Simulation summary

compound	symmetry	case	functional	remark	result
low quartz (SiO₂)	-	Pt_{Si}, charge 0, spin 1, about C2 symmetry, nucleus: Si with 4 O at 1.60 to 1.62 Å, 3.3 Å from the atom with the most spin, mean of 2 alike	PBEsol on HSE06 geometries	-	spin density integrated over the atom's Voronoi cell 0.006 electrons
gaseous Ir(NH2)3⁺	-	doublet, cation of: triamidoiridium	ωB97X-D3(BJ)	-	stockholder (Hirshfeld) charge on Ir 0.67 e; Hirshfeld charge per amido ligand 0.11 e; Hirshfeld spin density on Ir 0.96; Hirshfeld spin population of each amido (NH₂) group 0.01
monoclinic HfO2	P21/c	Re on Hf's site, net spin 0 μB at charge +3 and 1 μB at charge +2	HISS	the host also self-traps holes; such barriers missed their lab check, and real ones can be far lower	Eb,p (classical, CC diagram, q = +2 before capture) 0.07 eV; nonradiative hole capture barrier in the Marcus approximation, charge state +2 before capture 0.05 eV
interstitial Mo in amorphous Ta₂O₅	-	charge state q = +2, lowest-energy site per supercell, averaged over supercells	r2SCAN	a learned potential made the glass	QTAIM charge of Mo 1.69 e; total magnetic moment 2.7 μ_B
polar orthorhombic (Pca21) ZrO2 with Ge on 12.5% of the cation sites, with the dopants clustered on neighbouring sites	-	stress-free, Zr28Ge4O64 cell, single domain, axis 1 the long one and 3 along the polarization as counted from fluorite	r2SCAN	not checked against measurements	elastic tensor component C44 80 GPa; elastic tensor component C55 39 GPa; elastic tensor component C66 93 GPa
SiI(CH₃)₃ adsorbed on the Mo(110) surface	-	-	rev-vdW-DF2	-	shortest I–Mo bond length between adsorbate and surface 2.89 Å; r_max(C–Si), adsorbate-internal bonds 1.87 Å; r(Si–I) within the adsorbate 2.63 Å
solid MgCl₂	R-3m	etch reaction MgCl2(s) + 2 N2H4(g) → MgCl2(N2H4)2(g)	HSE06-D3(BJ)//r²SCAN+rVV10	only r2SCAN+rVV10 has a lab check's verdict	total reaction energy per atom removed 0.12 eV
wurtzite AlN co-doped with Mg (16.7% of cation sites) and Si (16.7% of cation sites)	-	(0001) film, equibiaxial strain 0%, one SQS realization, cell contents Al₃₂Mg₈Si₈N₄₈	PBEsol	not checked against measurements	cell parameter a 3.126 Å; cell parameter c 4.994 Å